Calculated properties

| formula | symmetry | case | method | remark | result |
|---|---|---|---|---|---|
| ordered In0.2Al0.8Sb0.2As0.8 | R3m | - | HSE | - | lowest zone-center optical phonon frequency (negative if imaginary) 40.44 cm⁻¹ |
| Cu2SrTe2 | I4/mmm | - | PET-MAD-S 1.6+D3(BJ) (machine-learned potential) | doubtful: the cell is unstable against strain in DFT | Hill shear modulus 14.62 GPa; VRH Young's modulus 40.21 GPa; elastic tensor component C11 112.5 GPa; elastic tensor component C12 16.72 GPa; elastic tensor component C13 32.43 GPa; elastic tensor component C33 94.35 GPa |
| ordered ZnSe0.25S0.5Te0.25 | I-4 | +1% biaxial strain in the (100) plane | r²SCAN | - | unit cell dimension c 11.36 Å; theoretical density 4.894 g/cc; mean NN distance 2.403 Å; minimum first-shell coordination distance d_min of S 2.354 Å; d_max from S to its first coordination shell 2.371 Å; εzz (z normal to the (100) plane) -1.166 % |
| LaAu2AgAl2 | P-3m1 | - | r²SCAN | - | ρph(300 K) in the ab plane 15.88 μΩ·cm; phonon-limited resistivity along the c axis at 300 K 67.58 μΩ·cm; EPC constant λ 0.512; electronic mean free path ℓ at 300 K 7.284 nm |
| RhAlBr6 | C2 | - | rVV10 | - | mean atomic volume 27.0 Å³ per atom |
| PtCoSi4 | P4/mmm | - | LAK | - | mean atomic volume 14.2 Å³ per atom |
| Cd3Ni2Co | P4/mmm | - | HSE | without LO-TO splitting | highest optical phonon frequency at Γ 208 cm⁻¹ |
| Mg3CdTeS3 | R3m | +0.5% uniaxial strain along [11-20] | HSE | - | computed lowest direct bandgap 2.557 eV |
| AlB2 | P6/mmm | +0.5% uniaxial strain along [0001] | HSE | - | mean atomic volume 8.5 Å³ per atom |
| ordered Cs0.5Rb0.5Te | Pmc2_1 | +2% biaxial strain in the (001) plane | LDA | - | mean atomic volume 39.0 Å³ per atom |
| 33R-SiC | R3m | +3% biaxial strain in the (0001) plane | MEAM (force field) | - | strain energy 32.88 meV per atom; direction-averaged in-plane stress σip (positive for tension) 16.12 GPa |
| InScLaN3 | Imm2 | - | HSE | - | enthalpy of formation -0.99 eV/atom |
| CoTi2 | I4/mmm | at 2 GPa | r²SCAN | without LO-TO splitting | highest optical phonon frequency at Γ 348 cm⁻¹ |
| FeLaSr2O6 | Fm-3m | - | EV93 | not the ground state | largest on-site spin moment 2.495 μB |
| AlAu2Zn | Cm | - | GGA-PBEsol | - | computed energy gap 0.00 eV |
| AuRb2Cl | Cmcm | +2.4% uniaxial strain along [010] | GGA-PBEsol | - | computed lowest direct bandgap 0.179 eV |
| ordered W0.25Mo0.75Se2 | P-6m2 | - | GFN1-xTB (tight binding) | doubtful: it relaxed to a cell whose proportions differ from the given one's by over 8%; without LO-TO splitting | highest optical phonon frequency at Γ 302 cm⁻¹ |
| GaIr2Hf | Fmmm | - | r²SCAN | - | lattice parameter a 5.922 Å; cell parameter along the b axis 5.923 Å; unit cell dimension c 7.105 Å; theoretical density 16.86 g/cc; mean NN distance 2.746 Å; mean interatomic distance between hafnium and its 12 nearest neighbouring atoms 2.818 Å |
| Ti2AlN | P63/mmc | +2% uniaxial strain along [1-100], other dimensions held | r²SCAN | - | density of electronic states g(E) within roughly 0.2 eV on either side of the Fermi level 0.461 states/eV per atom; strain energy 5.272 meV per atom; stress along the uniaxial loading direction (positive for tension) 6.359 GPa |
| RhIr3Ti2Ta2 | Fmmm | on the lattice of Ta2Mn2Ir3Rh | HLE17 | - | density of electronic states g(E) within roughly 0.2 eV on either side of the Fermi level 1.098 states/eV per atom |
| ordered NaBr0.75Cl0.25 | Amm2 | - | r²SCAN | - | one-third of the trace of the high-frequency dielectric tensor 2.139; long-wavelength index of refraction (isotropic average) 1.462 |
| ordered Mg0.75Zn0.25O | C2/m | - | SCAN0 | - | computed lowest direct bandgap 6.845 eV |
| NaGeO6I | P312 | - | PBEsol+D3(BJ) | - | lowest zone-center optical phonon frequency (negative if imaginary) 159.1 cm⁻¹; one-third of the trace of the high-frequency dielectric tensor 3.414; long-wavelength index of refraction (isotropic average) 1.848; birefringence (ne − no) -0.309 |
| SrGaTlS4 | P4/nbm | - | r2SCAN+D3(BJ)-ATM+SOC | - | mean atomic volume 24.5 Å³ per atom |